DFT results

| compound | functional | remark | electron injection barrier [eV] | hole injection barrier [eV] |
|---|---|---|---|---|
| film of LaRu2 on GaN (000-1) | r2SCAN with HSE06 band edges | this method failed its lab check | 1.89 | 1.27 |
| VGe2 on AlP(001) | r2SCAN with HSE06 band edges | this method failed its lab check | 0.75 | 1.51 |